N atom transfer from adsorbed CCN to the Al-terminated θ-CuAl₂(001) surface, leaving C2*
functional: RPBE//rev-vdW-DF2
remark: not checked against measurements
energy of reaction with all species adsorbed separately: 0.10 eV

Si(111) capped by a monolayer of H, one on each topmost Si, etch step (*Si)SiH3 → *SiH + SiH2(g) (SiH2 leaving), 1.15 nm^2 surface supercell
functional: ωB97M-V//r2SCAN+rVV10 with a CCSD(T) cluster correction
remark: r2SCAN+rVV10 missed its lab check on desorption; a structure isn't fully relaxed
reaction energy with the separated products as the final state: 2.76 eV

dehydrogenation of H₂O* to OH* by adsorbed N,N'-dimethylacetamidinate to form the adsorbed amidine on Rh(111), HMe-amd: N,N'-dimethylacetamidine, Me-amd: N,N'-dimethylacetamidinate
functional: optB88-vdW//rev-vdW-DF2
remark: not checked against measurements
energy of reaction with all species adsorbed separately: 0.08 eV

amorphous hydrogenated silicon carbide (a-SiC:H) containing 42 at.% hydrogen (Si₄₀C₄₄H₆₀ model), reaction Si-Si + H2 → Si-H + H-Si of one molecule with one Si-Si bond, at one 2.49 Å bond picked for a low product, with the attacked Si bonded to 3 C and 1 Si, and the leaving Si to 1 H, 2 C and 1 Si at angles of 96°, 107° and 119° to the bond
functional: PBE0-D3(BJ) on r2SCAN+rVV10 geometries
remark: the same calculation in r2SCAN+rVV10 missed its lab check on reaction energies; the glass is a bond-switching model
overall reaction energy from the free gas molecule and guest-free glass to the product (negative if downhill): -0.82 eV

fluorinated rutile TiO2(110), with 5.2 terminal F and 5.2 bridging F per nm², etch step *TiF2 + HCl(g) → *TiF2-Cl + H (on 1 O) (HCl splitting its H-Cl bond), at a site where one Ti atom starts bonded to O at 1.86, O at 1.90, O at 1.90, O at 2.02, F at 1.97, F at 1.97 Å, 1.15 nm² cell
functional: HSE06-D3(BJ)//r2SCAN+rVV10
remark: not checked against measurements; a surface atom is also pulled from its site; sensitive to the slab's thickness; the surface is metastable, as it has a lower form
reaction energy with the separated reactants as the zero of energy: 0.83 eV

NH_ads → H_ads + N_ads on the (110) surface of molybdenum
functional: r2SCAN+rVV10//rev-vdW-DF2
remark: not checked against measurements
energy of reaction with all species adsorbed separately: -0.25 eV

dissociation of adsorbed Al(CH₃O)Cl₂ into Al(CH₃O)Cl* and Cl* on Al-terminated Al₃Ta(110)
functional: RPBE//rev-vdW-DF2
remark: this method puts whole depositions too far uphill
energy of reaction with all species adsorbed separately: 0.47 eV

W (110), bare, reaction HfCl4 → HfCl3* + Cl* at a full inhibitor layer of (dimethylamino)trimethylsilane (bound by SiMe3(NMe2) → SiC5H14N* + ½ H2; 2.0 per nm²), simulation cell cross-section 1.48 nm²
functional: r2SCAN+rVV10
remark: not checked against measurements; the inhibitors move aside, over an unknown barrier
reaction energy from the separated reactants to the adsorbed products: -1.70 eV